Computed values

Formula  Symmetry  System  Theory  Remark  Isotropic hyperfine parameter a for ¹¹B [MHz]  A_dip(¹¹B) (A∥ = A_iso + 2A_dip) [MHz]  ¹¹B nuclear quadrupole coupling eQV_zz/h [MHz]  Voronoi spin population of the atom [electrons]
BN  F-43m  C on B's site next to Mg on B's site, charge -1, spin 1/2, about C1 symmetry, nucleus: B with 4 N at 1.56 to 1.57 Å, 2.35 Å from the atom with the most spin  DD-PBE0 on HSE06 geometries  this charge is never the stable one  17.5  1.17  -0.18  0.018